Calculated properties

Within SevenNet-l3i5 (machine-learned potential), Pb2MgSSe2 (Imm2) is found to have an incompressibility of 53 GPa.
Within PBEsol, barium copper phosphide (BaCu₂P₄) (#139) is found to have an incompressibility of 89 GPa.
Au2AgIn (P4/mmm) was studied in PET-MAD-S 1.6 (machine-learned potential), where its incompressibility equals 84 GPa.
Hf1 N1 S1 Ti1 (#186) was studied in MACE-MPA-0 (machine-learned potential), where its incompressibility equals 145 GPa.
Within HSE06, intermetallic MgIrAgAl (#216) is found to have an incompressibility of 140 GPa.
Within PBEsol, Al2 As1 B3 N4 (#44) is found to have an incompressibility of 225 GPa.
Within PBEsol, intermetallic Sc₃Ag₂Al (#164) is found to have an incompressibility of 89 GPa.
LaAlF6 (Fm-3m) was studied in PET-MAD-S 1.6 (machine-learned potential), where its incompressibility equals 82 GPa.
strontium barium silicide (SrBaSi) (#131) was studied in PBEsol, where its incompressibility equals 25 GPa.
intermetallic Sr₄CoAu (#123) was studied in PBEsol, where its incompressibility equals 27 GPa.
Rb3InI4 (Cmmm) was studied in PET-OMat-S (machine-learned potential), where its incompressibility equals 11 GPa.
AgBiF4 (P4/mmm) was studied in r²SCAN, where its incompressibility equals 82 GPa.
Within PBEsol, YAuAgMg (F-43m) is found to have an incompressibility of 85 GPa.
intermetallic Ta₄Nb₃ (#166) was studied in PET-OMAD-S (machine-learned potential), where its incompressibility equals 162 GPa.
B5 In1 P6 (#146) was studied in PBEsol, where its incompressibility equals 137 GPa.
cobalt iron antimonide (CoFeSb) (#129) was studied in PBEsol, where its incompressibility equals 112 GPa.